Calculated properties

At the r²SCAN level, Ni₃SiH (Pm-3m, no. 221) shows a crystal density of 7.72 g/cm3, an energy relative to the most stable decomposition products of 46 meV atom⁻¹, an E_coh per atom of 4.50 eV/atom and a density of states at the Fermi level of 0.72 per eV per atom.

At the r²SCAN+rVV10 level, Ca7N (R-3m) shows an atomic volume of 34.4 Å^3/atom.

According to r²SCAN, Ca8Se7 (Fm-3m) has a magnetization M of 0.00 μB per atom.

At the r²SCAN level, Y₃SiTe₆ (Cccm, no. 66) shows a crystal density of 5.07 g/cm3, an energy relative to the most stable decomposition products of 10 meV atom⁻¹ and an E_coh per atom of 4.36 eV/atom.

According to r²SCAN linear response, CuAcO₃ (Pm-3m, no. 221) has a spin-wave bandwidth (linear response) of 457 meV, a paramagnetic Curie temperature θp from linear-response theory of -732 K, a linear-response magnon speed of 167.8 km/s and a linear-response MFA antiferromagnetic transition temperature T_N of 739 K.

At the r²SCAN level, beryllium fluoride (I-4, no. 82) shows a ΔHf of -3.45 eV/atom. Measurements on BeF2 (quartz type, P3121) find a formation enthalpy of -3.5474 eV/atom (298 K).

At the r²SCAN+U level, MnNiAc₂O₆ (Fm-3m, no. 225) shows a highest hole effective mass in any crystal direction of 0.69 mₑ, a valence-band DOS effective mass of 4.92 mₑ, an energy separation between the highest and second-highest valence bands at the VBM k-point of 0.00 eV and a minimum VB1–VB2 splitting over states near the VBM of 0.00 eV.

According to r²SCAN, Sn₅Rh₃Y₂ (Ibam, no. 72) has a maximum magnetic moment on an individual atom of 0.20 Bohr magnetons, a saturation magnetization of 0.00 T, a magnitude of the spin polarisation P at the Fermi energy of 0.0 % and an energy by which FM order is favored over the best competing order of -2 meV per magnetic atom.

According to r²SCAN, Ti2Ni5Pt (C2/m) has a ΔHf of -0.55 eV/atom.

According to HSE06, KAlTe2 (I-42d) has a magnetization M of 0.00 μB per atom.

At the r²SCAN level, Cu₃LiO₄ (Pm-3n, no. 223) shows an atomic volume of 9.5 Å^3/atom.

At the r²SCAN level, Zr7Ta3N5 (Amm2) shows an atomic volume of 14.9 Å^3/atom.

At the r²SCAN level, La2Ni3Th2O10 (I4/mmm) shows a magnetization M of 0.00 μB per atom.

At the r²SCAN level, T′-phase praseodymium cuprate (remark: 4f moments left out) shows a magnetization M of 0.00 μB per atom.

According to r²SCAN+rVV10, SnRb₆I₁₀ (P-31c, no. 163) has an atomic volume of 41.3 Å^3/atom.

At the r²SCAN level, MnSrNa₃O₅ (P1, no. 1) shows an atomic volume of 12.9 Å^3/atom.